Sc_Al at the 180° (10-10) domain wall in wurtzite AlN, IDB* zigzag inversion boundary, net charge 0 on the defect, defect density on the wall 1 per 93 Å², wall moving as a whole flat front by LDA on r2SCAN+rVV10 geometries (remark: not checked against measurements) -> energy barrier for the domain wall to step through the defect in the easier direction 2.910 eV, activation energy of the single wall step that crosses the defect, taken in the harder direction 3.033 eV, largest overall uphill energy for the domain wall to get past the defect, easier of the two directions 3.070 eV, maximum cumulative energy rise as the domain wall passes the defect, harder direction 3.086 eV, ΔE‡ for motion of the undefected domain wall, same area of wall 2.976 eV
Zr substituting for Hf at the 180° domain wall on (010) in ferroelectric orthorhombic (Pca2_1) Hf₀.₅Zr₀.₅O₂, tetragonal distortion pattern retained, polar layers in registry, cations ordered in alternating (001) planes, q = 0, defect at fractional coordinates (0, 0, 0) of the nonpolar parent, 53 Å² of wall per defect, wall migration without O atoms leaving their cation tetrahedra by LDA on r2SCAN+rVV10 geometries (remark: not checked against measurements) -> energy barrier for the domain wall to step through the defect in the easier direction 0.052 eV, activation energy of the single wall step that crosses the defect, taken in the harder direction 0.084 eV, largest overall uphill energy for the domain wall to get past the defect, easier of the two directions 0.102 eV, maximum cumulative energy rise as the domain wall passes the defect, harder direction 0.108 eV, ΔE‡ for motion of the undefected domain wall, same area of wall 0.080 eV